DFT results

tBuOH adsorbed on hydroxylated monoclinic ZrO2(-111), with 4.5 bridging OH per nm², 0.75 intact molecules per nm² | r²SCAN+rVV10 (remark: a bond of the surface opens) | shortest bond from adsorbate O to surface Zr: 2.29 Å | shortest hydrogen bond (O-H···O, from the adsorbate's H to the acceptor): 1.56 Å | largest change in O-H bond length on adsorption: 0.058 Å | largest change in C-O bond length on adsorption: 0.018 Å